DFT results

r2SCAN+U predicts that NiMnCr2O6 [R3, #146] (along: 0 0 1) has a c-axis ideal tensile strength σ_ideal of 39.2 GPa and an elongation at peak tensile stress of 18 %.